sapphire (alumina), germanium-magnesium pair (Ge_Al–Mg_Al), charge +1, spin 1/2, about C1 symmetry, nucleus: Al with 6 O at 1.79 to 2.22 Å, 2.22 Å from the atom with the most spin by HSE06 (remark: HSE06, which gave the structure, may spread the hole too far) → quadrupole coupling eQVzz/h of ²⁷Al 4.99 MHz, field-gradient asymmetry η 0.62, net spin on the atom (in its Voronoi cell) -0.001 electrons, net s spin on the atom (in its PAW sphere) -0.002 electrons, net p spin on the atom (in its PAW sphere) -0.002 electrons, net d spin on the atom (in its PAW sphere) 0.001 electrons
beta-silicon carbide, aluminum-boron pair (Al_Si–B_Si), 3C polytype, charge -1, spin 1/2, about Cs symmetry, nucleus: Al with 4 C at 1.96 to 2.12 Å, part of the defect, 2.12 Å from the atom with the most spin by PBEsol on HSE06 geometries → quadrupole coupling eQVzz/h of ²⁷Al 10.1 MHz, net spin on the atom (in its Voronoi cell) 0.050 electrons